Calculated properties

Mo2Al (I4/mmm, No. 139) was studied in rVV10, where its enthalpy of formation equals -0.1 eV/atom.